Computed values

Th3P4-type Np₃As₄ / PBE / ΔH_f: -0.65 eV per atom
Mg₂HgF₆ (Pnma, orthorhombic) / r2SCAN / ΔH_f: -3.08 eV per atom
4H-BaRuO3 (P63/mmc) / PBE / ΔH_f: -1.80 eV per atom
MnNi₄H₄ (I4/m, tetragonal) / r2SCAN / ΔH_f: -0.08 eV per atom
CrVO4 (P43) / r²SCAN+U / ΔH_f: -2.32 eV per atom
LiSrCa₃C₆N₃ (R3m, rhombohedral) / r2SCAN / ΔH_f: -0.59 eV per atom
SrCu₃ (P6̄2m, hexagonal) / r2SCAN / ΔH_f: 0.03 eV per atom
LaYAg2As4 (Cm) / r²SCAN+rVV10 / ΔH_f: -0.91 eV per atom
RbCoZnP2 (I-4m2) / r2SCAN / ΔH_f: -0.35 eV per atom
Hf4Os5Sn (R-3m) / r2SCAN / ΔH_f: -0.61 eV per atom
CuMnF₄ (P1̄, triclinic) / r²SCAN+U / ΔH_f: -2.38 eV per atom
AlV₂S₄ (I4₁md, tetragonal) / r2SCAN / ΔH_f: -1.28 eV per atom
BaThPb₂ (Fm3̄m, cubic) / r²SCAN+rVV10 / ΔH_f: -0.33 eV per atom
Na2IrO4 (C2/c) / r²SCAN+rVV10 / ΔH_f: -1.29 eV per atom
KBaNbO4 (P-1) / r2SCAN / ΔH_f: -2.87 eV per atom
Cs₂FeO₂F (C222₁, orthorhombic) / PBE / ΔH_f: -1.73 eV per atom